First-principles data

| Compound | System | Method | Remark | Back-bond strength as mean ICOHP before modification, Hf–O bonds that stay intact at surface Hf bonding to 1 added Cl [eV] | Mean ICOHP per intact Hf–O back bond in the modified surface, surface Hf carrying 1 added Cl [eV] |
|---|---|---|---|---|---|
| amorphous HfO2 with 1.7 Cl per nm² put in place of OH, relative to a starting surface with 6.7 OH per nm² | 1.20 nm² cell | r2SCAN+rVV10 | a rebuilt layer, which a real surface needn't reach; from a provisional projection; one patch of a glass that a learned potential made | -4.76 | -4.54 |